DFT results

We ran HSE06 on tetragonal beta-Bi2O3 and found that its theoretical smallest direct gap is 2.691 eV. Experimentally, it has a band gap of 2.58 eV (β, tetragonal).
When Cu2SnS3 [Cc, no. 9] (-0.5% uniaxial strain along [001]) is calculated with HSE06, the theoretical smallest direct gap is 0.542 eV.
We ran OFR2 on BaCO3 [R3m] and found that its theoretical smallest direct gap is 4.851 eV.
When AuAsO4 [C2/c, no. 15] is calculated with PBEsol (remark: doubtful: it relaxed to a cell whose proportions differ from the given one's by over 8%), the theoretical smallest direct gap is 1.991 eV.